DFT results

formula & space group & case & theory & remark & result \\
\hline
monoclinic TiSn$_{2}$Si$_{3}$O$_{12}$ & P2 & +2% (100) biaxial strain & DFT (PBEsol) & - & maximum first-shell bond length around titanium 1.807 angstrom; out-of-plane strain normal to (100) -0.725 % \\
C40 NbSi$_{2}$ & - & -2.4% (0001) biaxial strain & r2SCAN meta-GGA & - & out-of-plane strain normal to (0001) 0.844 % \\
NiAu & R-3m & -3% biaxial strain in the (0001) plane & DFT (PBE) & - & out-of-plane strain normal to (0001) 2.796 % \\
rhombohedral BaHfH$_{6}$ & R-3m & P = 1.5 GPa & DFT (PBE) & - & unit-cell parameter a 3.579 angstrom; cell parameter along the c axis 19.57 angstrom; theoretical density 7.384 g/cc; nearest-neighbor distance averaged over all atoms 2.033 angstrom; shortest Hf–neighbor distance in the first coordination shell 1.956 angstrom; maximum first-shell bond length around hafnium 2.168 angstrom \\
PbGeSSe & Pmc21 & - & DFT (PBEsol) & doubtful & hole eff. mass (directional harmonic avg.) 0.444 m_0 \\
Cs2SeBr6 & Fm-3m & - & DFT-LDA & doubtful: it includes the strain energy of another functional's geometry & heat of formation -1.30 eV atom⁻¹ \\
rhombohedral CoRuCu$_{4}$ & R-3m & - & DFT (PBEsol) & doubtful & electronic DOS in a window of about ±0.2 eV centered on the Fermi energy 1.300 states/eV per atom \\
orthorhombic CsO$_{3}$Cl & Pmn2$_{1}$ & +4.5% biaxial strain in (100), no Poisson relaxation & HSE06@PBE & - & theoretical direct band gap 7.057 eV \\
cubic Ag$_{2}$O & Pn-3m & -1.6% (110) biaxial strain & DFT (PBEsol) & - & lowest zone-centre optic mode frequency (negative when imaginary) 42.95 cm⁻¹ \\
trigonal ordered Ga$_{0.625}$Al$_{0.375}$Se & P3m1 & +2% (0001) biaxial strain & r2SCAN+rVV10 & - & effective mass of electrons 0.52 m_0 \\
HfTiO4 & I41md & +2.25% biaxial strain in the (001) plane & DFT (PBEsol) & - & cell volume per atom 11.8 Å³/atom \\
tetragonal CoIr$_{3}$Ge$_{2}$Si$_{2}$ & P4mm & - & PET-OMat-S (machine-learned potential) & without LO-TO splitting & ω$_{max}$(Γ) 316 cm⁻¹ \\